Simulation summary

With transition-state theory on rev-vdW-DF2//r²SCAN+rVV10, we obtain for the reaction C-H* + RuO4 → C-(RuO4·H)* at a full inhibitor layer of butyltrihydroxysilane (bound by Si(nBu)(OH)3 → SiC4H11O3* + H*; 2.8 per nm²), less one molecule per cell, on methylated a-SiO$_{2}$ representing SiOCH, with surface densities of 2.8 nm⁻² for Si-CH$_{3}$ and 1.4 nm⁻² for OH (1.45 nm² slab cell, gas phase at 10 Pa) (remark: not checked against measurements; one patch of a glass that a learned potential made; the slab may have a lower form; with estimated vibrations) a common logarithm of the net per-site reaction rate in s⁻¹ at 150 °C, competition from other reactions ignored of -7.7, a common logarithm of the net per-site reaction rate in s⁻¹ at 250 °C, competition from other reactions ignored of -6.5 and a common logarithm of the net per-site reaction rate in s⁻¹ at 350 °C, competition from other reactions ignored of -7.1.